DFT results

Task: estimate the DFT-r2SCAN result for Pd₅AuAl₆ (space group Cmmm).
Answer: number of electrons in occupied 4d states per Pd atom 9.4, Pd 4d-band center vs. E_F (occupied states) -4.12 eV, number of electrons in occupied 5d states per Au atom 9.6, Au 5d-band center vs. E_F (occupied states) -6.17 eV, number of electrons in occupied 3p states per Al atom 2.2 and Al 3p-band center vs. E_F (occupied states) -4.46 eV

Task: estimate the DFT-r2SCAN result for Sm₂MnGa₆ (space group Fm-3m).
Answer: number of electrons in occupied 4p states per Ga atom 2.1 and Ga 4p-band center vs. E_F (occupied states) -3.17 eV

Q: What does DFT-r2SCAN give for Sc2Pd5Pt (space group Pbam)?
A: The number of electrons in occupied 3d states per Sc atom is 1.7, the Sc 3d-band center vs. E_F (occupied states) is -2.67 eV, the number of electrons in occupied 4d states per Pd atom is 9.3, the Pd 4d-band center vs. E_F (occupied states) is -2.77 eV, the number of electrons in occupied 5d states per Pt atom is 9.0 and the Pt 5d-band center vs. E_F (occupied states) is -3.03 eV.

Q: What does DFT-r2SCAN give for SrPtCuIn₅ (space group Imm2)?
A: The number of electrons in occupied 5p states per In atom is 2.2 and the In 5p-band center vs. E_F (occupied states) is -3.41 eV.

Task: estimate the DFT-r2SCAN result for KBaGdWO₆ (space group F-43m).
Answer: number of electrons in occupied 3p states per K atom 6.0, occupied K 3p band center relative to the valence band maximum -11.68 eV, number of electrons in occupied 5p states per Ba atom 5.9, occupied Ba 5p band center relative to the valence band maximum -10.94 eV, number of electrons in occupied 5d states per Gd atom 1.3 and occupied Gd 5d band center relative to the valence band maximum -2.60 eV

Task: estimate the DFT-r2SCAN result for alpha-copper pyroarsenate.
Answer: number of electrons in occupied 2p states per O atom 5.0 and occupied O 2p band center relative to the valence band maximum -3.63 eV

Q: What does r²SCAN+U give for CoCr₂GeO₆ (space group R3)?
A: The number of electrons in occupied 4p states per Ge atom is 0.9, the occupied Ge 4p band center relative to the valence band maximum is -5.53 eV, the number of electrons in occupied 2p states per O atom is 5.0 and the occupied O 2p band center relative to the valence band maximum is -3.72 eV.

Q: What does DFT-r2SCAN give for Ba₂ZnIn (space group P4/mmm)?
A: The number of electrons in occupied 5p states per Ba atom is 6.0, the Ba 5p-band center vs. E_F (occupied states) is -14.11 eV, the number of electrons in occupied 3d states per Zn atom is 10, the Zn 3d-band center vs. E_F (occupied states) is -7.25 eV, the number of electrons in occupied 5s states per In atom is 1.7 and the In 5s-band center vs. E_F (occupied states) is -5.00 eV.